Calculated properties

| formula | space group | method | mean density of states in a window of roughly ±0.4 eV centred on E$_F$ [states/eV per atom] |
|---|---|---|---|
| Ca$_2$Ir$_2$In | Immm | r2SCAN | 0.464 |